Computed values

| Formula | Space group | Functional | Real part of the dielectric function at 633 nm | ε″(633 nm) |
|---|---|---|---|---|
| LaY2Mg3Ir2Pt | #38 | r2SCAN | -3.1 | 20 |
| NbFeRuSn | #216 | r2SCAN | 12 | 25 |